DFT results

Task: estimate the r2SCAN with semicore states result for an O atom (bonded to 2 Ga and 1 Zn at 1.83 to 1.94 Å) in amorphous Ga-Zn oxide (Ga:Zn = 1:1) (defect-free, quenched sample 5) (remark: such values missed their lab check; a learned potential made the glass).
Answer: ¹⁷O quadrupolar coupling constant C_Q 5.37 MHz

Task: estimate the LAK on r2SCAN geometries result for an O atom (bonded to 2 In, 1 Ga and 1 Zn; 3.28 Å from the defect) at two interstitial H from a split H2 (charge 0; as one H on metal and a hydroxyl; the metals nearest to either H are Zn at 1.6 Å, Ga at 2.5 Å, Zn at 2.5 Å, Ga at 3.2 Å and In at 3.7 Å) in amorphous InGaZnO4 of low density (4.75 g/cm³) (remark: such values missed their lab check; a learned potential made the glass).
Answer: ¹⁷O quadrupolar coupling constant C_Q -3.40 MHz

Q: What does r²SCAN give for an O atom (bonded to 1 In and 2 Ga; 3.75 Å from the defect) at an O vacancy (charge 0; the missing O was bonded to 2 In and 1 Ga; nearest metals Ga at 1.6 Å, In at 1.9 Å, In at 2.6 Å, Ga at 3.1 Å and In at 3.6 Å) in non-crystalline In-Ga oxide of metal composition In:Ga = 2:1 (remark: such values missed their lab check; a learned potential made the glass; the sign means little, as η is near 1)?
A: The ¹⁷O quadrupolar coupling constant C_Q is -4.39 MHz and the quadrupolar asymmetry is 0.99.

Task: estimate the LAK on r2SCAN geometries result for an O atom (bonded to 4 In; 3.93 Å from the defect) at interstitial H (charge +1; as a hydroxyl; nearest metals In at 2.4 Å, In at 2.6 Å, In at 2.6 Å, In at 2.8 Å and In at 2.9 Å) in non-crystalline In-Ga oxide of metal composition In:Ga = 3:1 (remark: such values missed their lab check; a learned potential made the glass).
Answer: ¹⁷O quadrupolar coupling constant C_Q -2.58 MHz

Task: estimate the LAK on r2SCAN geometries result for an O atom (bonded to 3 Ga at 1.84 to 1.91 Å) in non-crystalline In-Ga oxide of metal composition In:Ga = 1:5 (defect-free, melt-quenched sample 5) (remark: such values missed their lab check; a learned potential made the glass).
Answer: ¹⁷O quadrupolar coupling constant C_Q 3.46 MHz

Q: What does HSE06 on r2SCAN geometries give for an O atom (bonded to 4 In; 3.63 Å from the defect) at an O vacancy (charge 0; the missing O was bonded to 4 In; nearest metals In at 1.9 Å, In at 2.0 Å, In at 2.4 Å, In at 2.5 Å and In at 3.6 Å) in amorphous In2O3 (a-In2O3) (remark: such values missed their lab check; a learned potential made the glass; it may ionize in a larger cell)?
A: The ¹⁷O quadrupolar coupling constant C_Q is 1.46 MHz.

Task: estimate the r²SCAN result for an O atom (bonded to 3 Zn; to 4 Zn without the defect; 1.66 Å from the defect) at interstitial H (charge +1; as a hydroxyl; nearest metals Zn at 2.3 Å, Zn at 2.5 Å, In at 2.6 Å, In at 2.9 Å and Zn at 2.9 Å) in non-crystalline In-Zn oxide of metal composition In:Zn = 1:3 (remark: such values missed their lab check; a learned potential made the glass; includes a lasting rearrangement of the glass).
Answer: ¹⁷O quadrupolar coupling constant C_Q 3.72 MHz and quadrupolar asymmetry 0.09

Q: What does LAK on r2SCAN geometries give for an O atom (bonded to 1 In, 1 Ga and 1 Zn; 2.98 Å from the defect) (the higher in coupling of 2 such) at an O vacancy (charge 0; the missing O was bonded to 3 In and 1 Zn; nearest metals Zn at 1.9 Å, In at 1.9 Å, In at 2.1 Å, In at 2.3 Å and Ga at 3.3 Å) in amorphous oxide with a metal composition of In:Ga:Zn = 2:1:3 (remark: such values missed their lab check; a learned potential made the glass)?
A: The ¹⁷O quadrupolar coupling constant C_Q is 4.65 MHz.

Q: What does LAK on r2SCAN geometries give for an O atom (bonded to 2 Ga and 1 Zn; 2.81 Å from the defect) at an O vacancy holding two H (charge 0; as two H on metals; the missing O was bonded to 1 In and 2 Ga; nearest metals Ga at 2.0 Å, In at 2.1 Å, Ga at 2.5 Å, In at 3.0 Å and Ga at 3.4 Å) in amorphous In-Ga-Zn oxide (In:Ga:Zn = 2:3:1) (remark: such values missed their lab check; a learned potential made the glass)?
A: The ¹⁷O quadrupolar coupling constant C_Q is 5.42 MHz.

Task: estimate the HSE06 on r2SCAN geometries result for an O atom (bonded to 2 In and 1 Zn; 2.90 Å from the defect) at interstitial H (charge -1; as H on metal; nearest metals In at 1.7 Å, Zn at 1.8 Å, In at 2.1 Å, In at 3.3 Å and In at 3.4 Å) in amorphous In-Zn oxide (In:Zn = 2:1) (remark: such values missed their lab check; a learned potential made the glass; usually not the lowest form at this charge).
Answer: ¹⁷O quadrupolar coupling constant C_Q 5.12 MHz

Q: What does r²SCAN give for an O atom (bonded to 1 In and 2 Ga; 3.19 Å from the defect) at an O vacancy holding two H (charge 0; as two H on metals; the missing O was bonded to 3 Ga; nearest metals Ga at 1.9 Å, Ga at 2.3 Å, Ga at 2.7 Å, Ga at 3.0 Å and Ga at 3.3 Å) in non-crystalline In-Ga oxide of metal composition In:Ga = 1:2 (remark: such values missed their lab check; a learned potential made the glass; includes a lasting rearrangement of the glass)?
A: The ¹⁷O quadrupolar coupling constant C_Q is 5.90 MHz and the quadrupolar asymmetry is 0.25.

Q: What does HSE06 on r2SCAN geometries give for an O atom (bonded to 3 Ga; 3.37 Å from the defect) at an O vacancy (charge +2; the missing O was bonded to 3 Ga; nearest metals Ga at 1.8 Å, Ga at 2.0 Å, Ga at 2.4 Å, Ga at 3.2 Å and Ga at 3.2 Å) in amorphous Ga-Zn oxide (Ga:Zn = 5:1) (remark: such values missed their lab check; a learned potential made the glass)?
A: The ¹⁷O quadrupolar coupling constant C_Q is 6.43 MHz.

Task: estimate the r²SCAN result for an O atom (bonded to 1 In and 3 Zn; 2.91 Å from the defect) at an O vacancy (charge +2; the missing O was bonded to 1 In and 3 Zn; nearest metals Zn at 2.0 Å, Zn at 2.2 Å, Zn at 2.5 Å, In at 2.6 Å and In at 3.3 Å) in non-crystalline In-Zn oxide of metal composition In:Zn = 1:5 (remark: such values missed their lab check; a learned potential made the glass).
Answer: ¹⁷O quadrupolar coupling constant C_Q 2.48 MHz and quadrupolar asymmetry 0.82

Task: estimate the LAK on r2SCAN geometries result for an O atom (bonded to 1 In, 1 Ga and 1 Zn at 1.81 to 2.17 Å) in amorphous oxide with a metal composition of In:Ga:Zn = 1:4:1 (defect-free, melt-quenched sample 5) (remark: such values missed their lab check; a learned potential made the glass).
Answer: ¹⁷O quadrupolar coupling constant C_Q -3.50 MHz

Task: estimate the LAK on r2SCAN geometries result for an O atom (bonded to 2 In and 1 Ga; 2.97 Å from the defect) at an O vacancy (charge 0; the missing O was bonded to 1 In and 2 Ga; nearest metals Ga at 1.5 Å, Ga at 1.8 Å, In at 2.9 Å, In at 2.9 Å and Zn at 3.2 Å) in amorphous oxide with a metal composition of In:Ga:Zn = 1:2:1 (remark: such values missed their lab check; a learned potential made the glass).
Answer: ¹⁷O quadrupolar coupling constant C_Q 4.13 MHz

Task: estimate the r²SCAN result for an O atom (bonded to 1 In, 1 Ga and 1 Zn; 3.52 Å from the defect) at an O vacancy (charge +2; the missing O was bonded to 1 In, 2 Ga and 1 Zn; nearest metals In at 2.3 Å, Zn at 2.4 Å, Ga at 2.6 Å, Ga at 2.7 Å and Ga at 3.1 Å) in amorphous oxide with a metal composition of In:Ga:Zn = 3:2:1 (remark: such values missed their lab check; a learned potential made the glass).
Answer: ¹⁷O quadrupolar coupling constant C_Q 5.60 MHz and quadrupolar asymmetry 0.13